Simulation summary

When N at the coincidence interface of Ru(0001) with N-terminated wurtzite AlN(000-1) (ground-state interstitial site, one solute per 0.76 nm² of interface, 4:3 surface-cell match, rotation angle 30°, AlN under 0.5% and 0.5% in-plane strain) is calculated with r2SCAN (remark: not checked against measurements; an idealized interface, with no sites tried inside the AlN), the segregation energy from an interstitial site in bulk Ru (negative if bound) is -0.59 eV. We ran r2SCAN on O at the Ru(0001)/TiN(111) coincidence interface with N-terminated TiN (most compressed Ru site substituted (one solute per 1.01 nm²), 16:13 commensurate cells, misorientation 13.9°, TiN strains 0.3% and 0.3%) (remark: not checked against measurements; an idealized interface, with no sites tried inside the TiN) and found that its segregation energy from an interstitial site in bulk Ru (negative if bound) is -1.63 eV. We ran PBEsol on interfacial O at coincident Ru(0001)/3C-SiC(111) (Si-terminated) (0.76 nm² of interface per solute atom, surface cell ratio 4:3, relative rotation 30°, residual SiC strain 1.4% / 1.4%) (remark: not checked against measurements; an idealized interface, with no sites tried inside the SiC) and found that its segregation energy from an interstitial site in bulk Ru (negative if bound) (most stable site) is -2.62 eV. When hcp Ru (213̄1) twin boundary, H segregant (solute coverage of one atom per 0.93 nm²) is calculated with RPBE (remark: the same calculation in r2SCAN missed its lab check), the segregation energy from an interstitial site in bulk Ru (negative if bound) (most stable site) is -0.37 eV. When N at the coincidence-lattice interface of Ru(0001) on Ti(0001) (A = 1.01 nm² per solute, coincidence lattice of 16:13 surface meshes, azimuthal rotation 13.9°, Ti strained by 2.2% and 2.2%) is calculated with RPBE (remark: not checked against measurements; an idealized interface, with no sites tried inside the Ti), the segregation energy from an interstitial site in bulk Ru (negative if bound) (most stable site) is -3.58 eV. When C at the coincidence interface of Ru(0001) with β-Si3N4(0001) (one solute atom per 1.58 nm², matched at 25:3 surface cells, rotated by 30°, Si3N4 strained by 2.6% and 2.6%) is calculated with PBEsol (remark: not checked against measurements; an idealized interface, with no sites tried inside the Si3N4), the segregation energy from an interstitial site in bulk Ru (negative if bound) (most stable site) is -1.19 eV. When C at the coincidence interface of Ru(0001) with two sheets of graphene (a single solute atom per 0.82 nm², 13:16 in-plane cell ratio, misoriented by 13.9°, graphene strained -1%/-1%) is calculated with rev-vdW-DF2 (remark: not checked against measurements; an idealized interface, with no sites tried inside the graphene), the segregation energy from an interstitial site in bulk Ru (negative if bound) (most stable site) is -0.24 eV.